DFT results

WC predicts that GePb5C2 (Pm) (remark: doubtful: the k-mesh, or the interpolation on it, may be too coarse) has a D(E) averaged from about 0.2 eV below to about 0.2 eV above E$_{F}$ of 0.407 states/eV per atom.